Simulation summary

4H-silicon carbide, pair made of a Cl-on-C substitution and a vacant Si site (Cl(C)–Va(Si)), 4H polytype, charge +1, spin 1, on the hexagonal site of Si and the quasi-cubic site of C, about Cs symmetry, nucleus: C with 4 Si at 1.88 to 1.89 Å, 2.96 Å from the atom with the most spin, mean of 2 alike / HSE06 hybrid DFT / smallest-magnitude principal value of the ¹³C hyperfine tensor 5.52 MHz / ¹³C hyperfine principal value A2 (intermediate in magnitude) 5.59 MHz / ¹³C hyperfine tensor eigenvalue with the largest absolute value 10.5 MHz / core-polarization contribution to the ¹³C isotropic hyperfine coupling constant -1.57 MHz